{"compound": "Mn4AlZn3", "space_group": "Im-3m", "method": "LDA", "remark": "doubtful: it includes the strain energy of another functional's geometry", "energy of mixing ΔE_mix (reference states: MnAl and MnZn, both in space group Pm-3m) [meV/atom]": 8.273}